First-principles data

rutile SnO₂ (P4₂/mnm), N_{O}, charge +1, spin 1, about Cs symmetry, nucleus: Sn with 5 O at 1.97 to 2.07 Å and 1 N at 2.14 Å, 2.14 Å from the atom with the most spin by DD-PBE0 on HSE06 geometries (remark: this charge is never the stable one; the isotropic part lacks core polarization) -> isotropic ¹¹⁹Sn hyperfine coupling constant A_iso 205 MHz, anisotropic ¹¹⁹Sn hyperfine coupling constant b (A∥ = a + 2b) 2.98 MHz
diamond cubic Si (Fd-3m), interstitial Cr, in its lowest form at each charge by DD-r²SCAN -> Ω_rel for q = +1 with E_F at the valence-band maximum 8.3 Å^3, relaxation volume in charge state +1 with the Fermi level at the conduction band minimum 5.6 Å^3, rate of change of the formation energy with equibiaxial tensile strain in (001), charge +1, Fermi level at the top of the valence band -65 meV/%, strain derivative of the defect formation energy under uniaxial tension along [110], charge state +1, Fermi level at the VBM -30 meV/%
an O vacancy holding one H in amorphous In-Ga-Zn oxide (In:Ga:Zn = 4:2:3), charge +1, with H bonded to Ga at 1.58 Å, Zn at 1.96 Å, and 2.59 Å from the nearest O by DFT-r2SCAN (remark: a learned potential made the glass; this method's wavenumbers just missed their lab check) -> largest harmonic wavenumber of the hydrogen vibrations 1829 cm⁻¹, net charge on H by Bader partitioning -0.43 e
α-cristobalite SiO2(101) with 4.9 single silanols per nm², Hf atom (in C7H19HfN2O; bonded to O and 2 N, and to 2 O of the surface) of the adsorbed product of the step O-Hf(NEtMe)3* + MeOH → O-Hf(NEtMe)2(OMe)* + HNEtMe (earlier: Hf(NEtMe)4 binds at O-H and loses NEtMe as HNEtMe), coverage 0.61 per nm² by PBEsol ΔSCF on r²SCAN+rVV10 geometries (remark: not checked against measurements; the product may have lower forms; less sure for a transition metal in a compound) -> Hf 4f7/2 binding energy minus that of Hf coordinated to 4 N in gas-phase TEMAHf 0.89 eV
the aqueous equilibrium [BF(OH)2] + HF ⇌ [BF2(OH)(H2O)] by ωB97M-V/SMD//B3LYP-D4 with no outer waters (remark: not checked against measurements, and ωB97M-V/SMD's mean absolute error on binding constants is 8.1 log units) -> log K at 25 °C 2.2, standard molar Gibbs energy of reaction at 25 °C -12.6 kJ mol⁻¹
SiCl adsorbed on the Si-terminated C54 TiSi₂(111) surface by RPBE//rev-vdW-DF2 (remark: the same calculation in rev-vdW-DF2 missed its lab check) -> E_form (ref. SiH₄(g), HCl(g), H₂(g)) -0.46 eV
amorphous phase of In-Ga-Zn-O with 1:1:4 cation stoichiometry, 12 In atoms, melt-quench model no. 3, without defects by DFT-r2SCAN (remark: not checked against measurements; a learned potential made the glass) -> width (standard deviation) of the distribution of initial-state 1s shifts over indium atoms 0.27 eV, minimum minus mean In 1s binding energy in the initial-state approximation -0.59 eV, maximum initial-state In 1s binding-energy shift relative to the mean over these atoms 0.40 eV
amorphous HfO₂ with 6.7 OH/nm², reaction O-H* + HfCp(NMe2)3 → O-Hf(C5H5)(NMe2)2* + HNMe2 (HfCp(NMe2)3 = (cyclopentadienyl)tris(dimethylamido)hafnium) at a full inhibitor layer of pivalic acid (bound by tBuCOOH + OH* → C5H9O2* + H2O; 3.3 per nm²), less one molecule per cell,, lateral cell area 1.19 nm², under 10 Pa of gas by transition-state theory on rev-vdW-DF2//r²SCAN+rVV10 (remark: not checked against measurements; one patch of a glass that a learned potential made; with estimated vibrations) -> lg(k/s⁻¹) for the reaction starting from the adsorbed state, 250 °C -15.3
a-Si₃N₄ with an areal density of 4.3 per nm² for NH₂ and 4.3 per nm² for NH, reaction [C2H2N3]* + MoO2Cl2 → Cl* + [C2H2N3]MoO2Cl at a full inhibitor layer of 1,2,4-triazole (bound by triazole + NH2* → C2H2N3* + NH3; 3.4 per nm²), lateral cell area 1.16 nm², under 10 Pa of gas by transition-state theory on ωB97M-V//r²SCAN+rVV10 (remark: not checked against measurements; an unconfirmed saddle; its edge-sharing tetrahedra may be unusually reactive; one patch of a glass that a learned potential made; the slab has a lower form; with estimated vibrations) -> lg(k/s⁻¹) for the reaction starting from the adsorbed state, 400 °C -0.3
bare (111) face of platinum, acetylacetone (enol) adsorbed, slab cell with a surface area of 1.07 nm² by transition-state theory on rev-vdW-DF2//r²SCAN+rVV10 (remark: this method missed its lab check on desorption; its electronic state is in doubt) -> molecular desorption activation energy from the local Arrhenius slope at 250 °C 1.06 eV, log10 of the first-order rate constant for molecular desorption in s⁻¹ at 150 °C 6.8, log10 of the first-order rate constant for molecular desorption in s⁻¹ at 250 °C 9.2, log10 of the first-order rate constant for molecular desorption in s⁻¹ at 350 °C 10.8, log10 of the first-order rate constant for molecular desorption in s⁻¹ at 450 °C 12.0
N on O's site in amorphous InGaZnO4 of low density (5.24 g/cm³), at an O site originally bonded to Zn at 1.99 Å, Zn at 2.00 Å, In at 2.05 Å, In at 2.16 Å by DD-PBE0 (remark: a learned potential made the glass; not checked against measurements, and a related check on crystals missed; one site in one model) -> energy change on filling the oxygen vacancy from ½N₂ (charge 0 before and -1 after, Fermi level at the conduction band edge, negative if favourable) -0.03 eV, energy change on filling the oxygen vacancy from ½N₂ (charge +2 before and -1 after, Fermi level at the conduction band edge, negative if favourable) -1.58 eV
CN adlayer on Si-terminated Mo₃Si(110), lateral cell area: 1.35 nm² by r²SCAN+rVV10//rev-vdW-DF2 (remark: not checked against measurements; the surface itself rearranges; at best metastable in rev-vdW-DF2; may be far too high, as forms that rebuild the surface were set aside) -> mean formation energy per adsorbate at 13.3 per nm², referenced to CH₄(g), NH₃(g) and H₂(g) 3.29 eV
O vacancy near the amorphous HfO₂/amorphous In₃GaZn₂O₈ interface, a-HfO₂ side, 0.1 Å from interface 2, local coordination 2 Hf + 1 Zn by TASK (remark: one site in one model; shallow levels aren't counted; a nearby site is lower; a lower state of another sort isn't counted; a lower structure may be missing) -> thermodynamically stable charge state for all Fermi levels in the gap of amorphous In₃GaZn₂O₈ 2 e
EtCpH adsorbed on Mo(110), EtCpH: 1-ethylcyclopentadiene by detailed balance with unit sticking on optB88-vdW//rev-vdW-DF2 (remark: the same calculation in rev-vdW-DF2 missed its lab check on binding energies) -> log10 k_des (s⁻¹) at 200 °C -7.6, log10 k_des (s⁻¹) at 300 °C -3.0, log10 k_des (s⁻¹) at 400 °C 0.3
amorphous SiOₓ with x = 1.5 (modelled as Si44O66), reaction Si-Si + HF → Si-F + H-Si of one molecule with one Si-Si bond, at one 2.42 Å bond picked for a low transition state, with the attacked Si bonded to 2 O and 2 Si, and the leaving Si to 2 O and 2 Si at angles of 101°, 105° and 125° to the bond by r²SCAN+rVV10 (remark: not checked against measurements; the glass is a bond-switching model) -> initial-state energy (molecule next to the bond) referenced to the free gas and the bare glass -0.43 eV
ligand-exchange reaction CpNi(allyl) + Si₂H₆ → CpNiH + CH₂CHCH₂SiH₂SiH₃ in the gas phase by ωB97M-V//ωB97X-D3(BJ) -> quantum tunnelling correction factor at 100 °C from the Eckart model for the singlet pathway's highest transition state 0.92, quantum tunnelling correction factor at 200 °C from the Eckart model for the singlet pathway's highest transition state 0.94, quantum tunnelling correction factor at 300 °C from the Eckart model for the singlet pathway's highest transition state 0.95, quantum tunnelling correction factor at 400 °C from the Eckart model for the singlet pathway's highest transition state 0.95
an isolated pair of neutral Se and Ba atoms, lowest electronic state found, classical scattering by the repulsive part of the potential, by centre-of-mass energy by scalar-relativistic r²SCAN (remark: not checked against measurements) -> elastic momentum-transfer cross section Q_m at 100 eV 5.46 Å², elastic momentum-transfer cross section Q_m at 300 eV 3.33 Å², elastic momentum-transfer cross section Q_m at 1000 eV 1.80 Å², elastic momentum-transfer cross section Q_m at 3000 eV 0.941 Å²
SiClCH₂CHCH₂_ad → SiCH₂CHCH₂_ad + Cl_ad on δ-Ni₂Si (100) (Ni-terminated, axes b < a < c) by rev-vdW-DF2 (remark: not checked against measurements) -> energy of reaction with all species adsorbed separately -0.19 eV
bare NiAl(110), C atom (bonded to O and Ni, and to Ni of the surface; one of 2 alike) of intact adsorbed Ni(CO)4, coverage 1.08 per nm² by r²SCAN ΔSCF on r²SCAN+rVV10 geometries (remark: its lab check passed, but had no case like this; partly dissociated, with a bond stretched by over 18%; at best metastable, as a reacted form is lower) -> C 1s core-level binding energy (CLBE, Fermi-level reference, aligned to one measured peak) 286.08 eV
the gas-phase reaction NiCl2 + SiH4 → NiHCl + SiH3Cl by ωB97M-V//PBE0-D3(BJ) (remark: not checked against measurements; the saddle lies below the separated products; oxidative addition wasn't searched) -> ΔH‡ (298 K), one step, relative to separated reactants 56.3 kJ mol⁻¹, Gibbs free energy of activation at 298 K and 1 bar (one step, relative to separated reactants) 88 kJ mol⁻¹, Gibbs free energy of activation at 500 K and 1 bar (one step, relative to separated reactants) 111 kJ mol⁻¹, Gibbs free energy of activation at 700 K and 1 bar (one step, relative to separated reactants) 134 kJ mol⁻¹
Mg/Zr co-doped rocksalt AlN with 12.5% Mg and 12.5% Zr on the cation sites, cell and ions relaxed to zero stress, single Al₃₆Mg₆Zr₆N₄₈ SQS cell by r²SCAN+rVV10 (remark: not checked against measurements) -> a-axis lattice parameter 4.167 Å
gas-phase CO⁺ formation via e⁻ + W(CO)(N₂) → W(N₂) + CO⁺ + 2e⁻ by r²SCAN-D4//ωB97X-D3(BJ) (remark: not checked against measurements; includes a large, rough spin-orbit shift; a ground state's spin is unsure) -> thermodynamic threshold energy at 0 K 15.93 eV
tetragonal perovskite BaTiO₃, Ge_{Ba}, optimal growth conditions for doping, Ge at 0 eV and Ba at -4.07 eV on a chemical-potential scale where the pure elements are 0 by r²SCAN with HSE06 band edges (remark: the perfect host is probably unstable at 0 K; not checked against measurements) -> formation energy E_f of the defect with charge +2 for a Fermi level at the top of the valence band -2.19 eV, formation energy E_f of the defect with charge +1 for a Fermi level at the top of the valence band -0.66 eV, formation energy E_f of the defect with charge 0 for a Fermi level at the top of the valence band 1.08 eV, ΔH_f (E_F = E_VBM + E_g/2) 0.99 eV
AlCp adsorbed on Al-terminated θ-CuAl2(001) by detailed balance with unit sticking on r²SCAN+rVV10//rev-vdW-DF2 (remark: the same calculation in rev-vdW-DF2 missed its lab check on binding energies) -> log10 k_des (s⁻¹) at 200 °C 0.1, log10 k_des (s⁻¹) at 300 °C 2.8, log10 k_des (s⁻¹) at 400 °C 4.7